Calculations on Al8As7Bi (space group Pmm2) with DFT (PBEsol) yield a lowest q = 0 optical phonon frequency ν_opt (minus sign if imaginary) of 33.36 1/cm.
Calculations on GaAlNP (space group Pm, No. 6) with DFT (PBEsol) yield an average DOS within approximately ±0.2 eV of the Fermi level of 0.079 states/eV per atom.
Calculations on Hf₅ZrN₆ (space group P2/m, No. 10) with r2SCAN meta-GGA yield a volume per atom of 11.6 Å^3/atom.
With r2SCAN meta-GGA, we obtain for Nb₃ZrO₈ (space group Cmmm, No. 65) ((010) plane strained biaxially by +3.6%, remaining dimensions unchanged) a strain energy per atom of 51.13 meV/atom and a mean in-plane stress σ∥ (positive = tensile) of 20.47 GPa.